First-principles data

1. Na3Sr2F7 in I4/mmm: r²SCAN electron DOS mass mde 0.75 m_0, effective DOS Nc (T = 300 K) 1.6e+19 per cm³, energy separation between the two lowest conduction bands 1.16 eV, hole effective mass mh* 13 m_0, density of states effective mass of holes 21 m_0, effective density of states in the valence band at room temperature 2.5e+21 per cm³
2. Ba3Cu2Sc2O5S2 in I4/mmm: r²SCAN electron DOS mass mde 0.55 m_0, effective DOS Nc (T = 300 K) 1e+19 per cm³, energy separation between the two lowest conduction bands 0.31 eV, hole effective mass mh* 1.4 m_0, density of states effective mass of holes 3.6 m_0, effective density of states in the valence band at room temperature 1.7e+20 per cm³
3. RbNaAgF6 in C2: r²SCAN electron DOS mass mde 16 m_0, effective DOS Nc (T = 300 K) 1.7e+21 per cm³, ΔE from CBM to opposite-spin CBM 0.32 eV, hole effective mass mh* 41 m_0, density of states effective mass of holes 15 m_0, effective density of states in the valence band at room temperature 1.4e+21 per cm³
4. Sr(PF6)Cl in R3m: r²SCAN electron DOS mass mde 0.55 m_0, effective DOS Nc (T = 300 K) 1e+19 per cm³, energy separation between the two lowest conduction bands 1.37 eV, hole effective mass mh* 34 m_0, density of states effective mass of holes 27 m_0, effective density of states in the valence band at room temperature 3.6e+21 per cm³
5. PbAc2CoO6 in P21/c: r2SCAN+U electron DOS mass mde 0.50 m_0, effective DOS Nc (T = 300 K) 9e+18 per cm³, energy separation to the next conduction band of the same spin 0.84 eV, hole effective mass mh* 1.1 m_0, density of states effective mass of holes 2.1 m_0, effective density of states in the valence band at room temperature 7.8e+19 per cm³
6. RbKTl2I4 in P2/m: r2SCAN+rVV10 electron DOS mass mde 0.49 m_0, effective DOS Nc (T = 300 K) 8.7e+18 per cm³, energy separation between the two lowest conduction bands 0.54 eV, hole effective mass mh* 2.2 m_0, density of states effective mass of holes 2.4 m_0, effective density of states in the valence band at room temperature 9.2e+19 per cm³
7. Li4NpS5 in I4/m: r²SCAN electron DOS mass mde 3.3 m_0, effective DOS Nc (T = 300 K) 1.5e+20 per cm³, energy separation to the next conduction band of the same spin 0.07 eV, hole effective mass mh* 2.3 m_0, density of states effective mass of holes 8.0 m_0, effective density of states in the valence band at room temperature 5.7e+20 per cm³
8. C12H13ClN2O4 in P21: r2SCAN+rVV10 electron DOS mass mde 5.1 m_0, effective DOS Nc (T = 300 K) 2.9e+20 per cm³, energy separation between the two lowest conduction bands 0.00 eV, hole effective mass mh* 3.5 m_0, density of states effective mass of holes 5.5 m_0, effective density of states in the valence band at room temperature 3.3e+20 per cm³